First-principles data

r2SCAN meta-GGA gives the P_S defect (site 2 of 3) in enargite (Cu3AsS4) (substitution level 1/16) a lattice constant a of 7.363 Å, a lattice constant b of 6.405 Å, a lattice constant c of 6.139 Å, a mean distance from the doped site to its 4 nearest neighbours of 2.232 Å and a change in volume per atom of 0.015 %.

vdW-DF3-opt1 gives Cs2As2P (space group Fmmm) a formation energy of -0.49 eV per atom.

DFT-LDA gives the Cl_Te defect (site 2 of 5) in ordered Pb4SnSe2.5Te2.5 (space group P1) (substitution level 1/10) a calculated gap between filled and empty levels of 0.000 eV.

HSE06 hybrid DFT predicts that the Ta_Zr defect (next to 12 Co, 1 Nb and 3 Zr) in Zr3NbCo8 intermetallic (space group R3m) (11.1% Ta-doped) (remark: doubtful: the cells may differ in a second way, such as a distortion that only some of them made, so their differences needn't come from the stated change) has a density of states within about 0.4 eV of the Fermi level of 0.787 states/eV per atom.

PET-OMAD-S (machine-learned potential) gives Al2GaPAs2(001) surface (space group Immm) (22.7 Å slab) a surface energy of 0.79 J/m².

r2SCAN+rVV10 predicts that RbCl2F (space group P4/mmm) has a mean electron effective mass of 0.53 electron masses.

r2SCAN meta-GGA predicts that manganese copper oxide (MnCu3O4) (space group Fmmm) (remark: doubtful) has a density of states within about 0.4 eV of the Fermi level of 0.321 states/eV per atom and a spin polarisation near the Fermi level of -81.15 %.

DFT-LDA gives ordered NaCdAs0.75P0.25 (space group P-43m) an energy of mixing from NaCdAs and NaCdP in the F-43m structure of 2.081 meV/atom.

r2SCAN meta-GGA predicts that a neutral Sn-on-Pb antisite (next to 6 S) in Pb4SnS4Se (space group C2/m) (30-atom cell) (remark: doubtful: the cells may differ in a second way, such as a distortion that only some of them made, so their differences needn't come from the stated change) has a largest shift of a host atom of 0.219 Å.

DFT-LDA gives a (110) film of CoPt2Cu (about 8 Å thick, with Rh for the outermost Co) a net magnetic moment of 0.50 μB per atom.

TM predicts that the V_Y (q = 0) defect in yttrium zirconium selenide (YZrSe3) (space group P-1) (30-atom supercell, referenced to the pure elements) (remark: doubtful: it includes the strain energy of another functional's geometry) has a formation energy of 3.58 eV.

r2SCAN meta-GGA predicts that Ce2CuPtIn intermetallic (space group Pmc21) has a volume of 22.6 Å³ per atom.

HSE06 hybrid DFT gives a (101) slab of FeZn intermetallic (space group P4/mmm) (10.5 Å slab) (remark: doubtful: the cells may be in different spin or electronic states, so their differences needn't come from the stated change) a work function of 4.63 eV.

HSE06 hybrid DFT predicts that Ba3P2O8 (space group R-3m) has a calculated widest gap near the Fermi level of 6.992 eV and a calculated gap between filled and empty levels of 6.992 eV.

DFT (PBEsol) predicts that orthorhombic TlO4Cl(100) surface (9.3 Å slab) has a calculated smallest direct gap of 4.766 eV.

MACE-MPA-0 (machine-learned potential) gives HfTaMn2 intermetallic (space group P4/mmm) an elastic constant C44 of 88.65 GPa, a Poisson's ratio (Hill average) of 0.284, a longitudinal speed of sound in a polycrystal of 5.133 km/s, a transverse speed of sound in a polycrystal of 2.818 km/s and an elastic Debye temperature of 379.3 K.

BEEF-vdW gives a two-dimensional crystal of ordered WS1.5Te0.5 (space group C2/m) (3-layer stack) a mean electron effective mass of 0.56 electron masses.

vdW-DF2 gives a neutral Mo vacancy (site 4 of 4) in Nb3Mo13 (space group Pm-3m) (32-atom cell, Mo-rich) (remark: doubtful: it includes the strain energy of another functional's geometry) a formation energy of 2.12 eV.

DFT (PBEsol) gives Al2GaPSb2(100) surface (space group Imm2) (6.3 Å slab) an electron affinity of 5.01 eV.

r2SCAN meta-GGA predicts that MgZr2 intermetallic (space group C2/m) has a lattice constant a of 5.603 Å, a lattice constant b of 3.238 Å and a lattice constant c of 7.998 Å.

r2SCAN meta-GGA predicts that a (11-20) slab of yttrium scandium gold germanide (YScAu2Ge2) (space group P3m1) (4.4 Å slab) has a mean distance to the nearest neighbour of 2.728 Å, a distance between the film's outermost nuclei of 2.500 Å and a shortest distance between two atoms of 2.668 Å.

PET-OMat-S (machine-learned potential) gives Sr2IrAuIn4 (space group Amm2) (remark: without LO-TO splitting) a highest zone-center phonon frequency of 145 cm⁻¹.

r2SCAN meta-GGA predicts that a (110) slab of silver tin indium selenide (AgSnInSe3) (space group Cmcm) (11.3 Å slab) has a surface energy of 0.36 J/m².

r2SCAN+rVV10 gives the Ge_Al defect in cobalt aluminum sulfide (CoAl2S4) (space group I41/amd) (substitution level 1/8) (remark: not the ground state) a net spin moment of the cell of 11 μB and a largest spin moment on one atom of 2.366 μB.

PET-MAD-S 1.6+D3(BJ) (machine-learned potential) gives cadmium mercury sulfide (CdHg2S3) (space group Cc) a bulk modulus of 58 GPa.

r2SCAN meta-GGA predicts that a (110)-cut slab of ScHfZn2 intermetallic (around 9 Å in thickness) has a density of states within about 0.2 eV of the Fermi level of 0.870 states/eV per atom.

r2SCAN meta-GGA gives a two-dimensional crystal of PtHf2Se3Te3 a lattice constant a of 3.884 Å, a lattice constant b of 19.70 Å and a height between the outermost atoms of 3.592 Å.

HLE17 gives LaPd6Bi (space group P4/mmm) a density of states within about 0.4 eV of the Fermi level of 0.411 states/eV per atom.

HSE06 hybrid DFT predicts that the Pb_Al defect in manganese aluminum silicide (MnAlSi) (space group P4/nmm) (substitution level 1/8) has a density of states within about 0.4 eV of the Fermi level of 0.317 states/eV per atom, a spin polarisation near the Fermi level of -25.05 %, a net spin moment of the cell of 26.37 μB and a largest spin moment on one atom of 3.693 μB.

DFT (PBEsol) gives Se substituting for O (site 3 of 3) in Na3InP2O8 (space group C2/m) (1 in 24) a substitution energy of 4.03 eV.

MS-B86bl predicts that the N_i (q = 0) defect in AlGaNP (space group Pmn21) (32-atom supercell) (remark: doubtful) has a net spin moment of the cell of 1 μB and a largest spin moment on one atom of 0.264 μB.

PET-MAD-S 1.6 (machine-learned potential) gives the Ti_Mo defect in molybdenum hemicarbide (Mo2C) (space group P-31m) (substitution level 1/18) a substitution energy of -1.45 eV.